{"formula": "GaCuBeSe3", "sg": "Cm", "xc": "revPBE0+SOC", "theoretical energy band gap [eV]": 2.44}
{"formula": "AlGeO3", "sg": "P-31m", "xc": "DFT (PBEsol)", "conduction-band effective mass [m_e]": 0.40}